formula; symmetry; case; functional; cell volume per atom [Å3/atom]
ordered GaP0.4As0.6; I-4m2, No. 119; (001) biaxial strain, ε = -2.4%; DFT-PBE; 22.1